1. Ba2In2Sr [C2/m, #12]: r2SCAN mean atoms-in-molecules (AIM) basin volume for Ba 34.9 Å^3, mean atoms-in-molecules (AIM) basin volume for Sr 25.5 Å^3, mean atoms-in-molecules (AIM) basin volume for In 52.5 Å^3
2. C12H24Br2CaN6O7 [C2, #5]: r2SCAN+rVV10 mean atoms-in-molecules (AIM) basin volume for Ca 12.4 Å^3, mean atoms-in-molecules (AIM) basin volume for C 8.0 Å^3, mean atoms-in-molecules (AIM) basin volume for O 18.7 Å^3, mean atoms-in-molecules (AIM) basin volume for N 14.3 Å^3, mean atoms-in-molecules (AIM) basin volume for H 4.1 Å^3, mean atoms-in-molecules (AIM) basin volume for Br 41.1 Å^3